First-principles data

| Compound | Symmetry | Method | E_form [eV per atom] |
|---|---|---|---|
| GaHg2CuS4 | I-4 | LDA | -0.51 |
| Ca4N2HI | R-3m | r2SCAN | -1.17 |